Calculated properties

According to r²SCANh, the Cu$_{Zn}$ defect (site 3 of 4) in Cd$_{3}$Zn$_{4}$O$_{7}$ (space group Cm, No. 8) (1 out of 12) has a total spin magnetic moment of the cell of 1 μ_B and a highest spin moment of any atom of 0.718 μ_B.

At the r²SCAN+D3(BJ) level, the Ru$_{Sc}$ defect in monoclinic wolframite scandium niobate (1 out of 4) shows a total spin magnetic moment of the cell of 1 μ_B and a highest spin moment of any atom of 0.704 μ_B.

According to LDA, the neutral Bi$_{Te}$ defect in La$_{2}$BiSbTe$_{2}$ (space group P-4m2, No. 115) (24-atom host supercell) (remark: doubtful) has a total spin magnetic moment of the cell of 0.407 μ_B and a highest spin moment of any atom of 0.231 μ_B.

At the PBEsol+SOC level, Re substituting for In in delafossite CuInO2 (space group R-3m) (1 in 7) (remark: doubtful: the moment doesn't fit the electron count, so bands are partly filled on this k-mesh) shows a total spin magnetic moment of the cell of 2.598 μ_B, a highest spin moment of any atom of 2.062 μ_B and a maximum absolute local orbital moment of 0.066 μ_B.

At the r2SCAN level, the neutral V$_{Cd}$ defect in KCd$_{2}$F$_{5}$ (space group Immm, No. 71) (32-atom host supercell) shows a total spin magnetic moment of the cell of 2 μ_B and a highest spin moment of any atom of 0.200 μ_B.

According to SCAN, P substituting for S in KHS (space group Cmcm) (1 in 8) has a total spin magnetic moment of the cell of 1 μ_B and a highest spin moment of any atom of 0.359 μ_B.

According to LDA, a neutral Ga interstitial in Sr4RuGaO8 (space group Cmmm) (28-atom cell) (remark: not the ground state) has a total spin magnetic moment of the cell of 2.998 μ_B and a highest spin moment of any atom of 1.035 μ_B.

According to HLE16, the neutral Sb$_{Sc}$ defect in Sc$_{2}$CrSbO$_{8}$ (space group Cmmm, No. 65) (24-atom host supercell) has a total spin magnetic moment of the cell of 3.999 μ_B and a highest spin moment of any atom of 2.801 μ_B.